Q: What does PBE+D3 give for AgInSTe (I212121)?
A: The ΔH_f is -0.37 eV/atom.

Q: What does HSEsol give for a two-dimensional (2D) nanosheet of GeSb2Se4 (-2% uniaxial strain in its plane, at right angles to a shortest lattice vector) (remark: doubtful: the step to a band edge, which was taken from another method's bands, may not hold here)?
A: The ionization energy is 5.01 eV.

Q: What does GGA-PBE give for YLaO3 (#8)?
A: The cell volume per atom is 15.4 Å^3/atom.

Q: What does r²SCAN give for Hf2Y2O7 pyrochlore (+2% uniaxial strain along [001])?
A: The energy difference ΔE with respect to the unstrained lattice is 4.442 meV atom⁻¹ and the axial stress under uniaxial loading (tensile positive) is 5.648 GPa.